When In₂GeSiO₇ (space group Cm) is calculated with SevenNet-l3i5 (machine-learned potential), the volume is 13 Å³ per atom.
We ran PET-OMat-S (machine-learned potential) on InZrBaSi₂ (space group Cmmm) and found that its formation energy is -0.3 eV per atom.
When zinc-blende SiGe (space group F-43m) (+1.5% biaxial strain in the (001) plane) is calculated with PBEsol, the density is 3.866 g/cm³, the mean distance to the nearest neighbour is 2.413 Å, the shortest distance from Si to its first shell of neighbours is 2.413 Å, the longest distance from Si to its first shell of neighbours is 2.413 Å and the strain normal to the (001) plane is -1.145 %.
We ran PBEsol on calcium phosphide (Ca₃P₂) (space group P3̄m1) (uniaxial [112̄0] strain of +1%) and found that its static dielectric constant is 17.
We ran LDA on Nb6Zn7 (space group R-3m) (-4.5% biaxial strain in the (0001) plane) and found that its volume is 14 Å³ per atom.
When TiZrSrBaO₆ (space group Pmm2) (+4.5% (001) biaxial strain) is calculated with r2SCAN, the strain normal to the (001) plane is -2.990 %.
We ran Stillinger-Weber (force field) on CdHgSeTe (space group Pmm2) (-3% (010) biaxial strain) and found that its volume is 30 Å³ per atom.
We ran PBEsol on Ti₂AlKO₆ (space group Pmm2) and found that its formation energy is -2.7 eV per atom.
We ran PBEsol on Ge5Si (space group P3m1) (+2% biaxial strain in the (0001) plane, other dimensions held) and found that its mean distance to the nearest neighbour is 2.458 Å, its shortest distance from Si to its first shell of neighbours is 2.422 Å and its longest distance from Si to its first shell of neighbours is 2.469 Å.
We ran PBEsol on NiMn₂O₃ (space group P3̄m1) (uniaxial [0001] strain of -1.6%) (remark: doubtful: the cells may differ in a second way, such as a distortion that only some of them made, so their differences needn't come from the stated change) and found that its net magnetic moment is 1.6 μB per atom.
When MnTe (space group R-3m) is calculated with r2SCAN, the largest spin moment on one atom is 4.238 μB. Experimentally, MnTe (NiAs type, P63/mmc) has an ordered moment of 5 μB (for Mn).
When Sn₃Ga₄Ge (space group I4̄2m) is calculated with PBEsol, the formation energy is 0.1 eV per atom.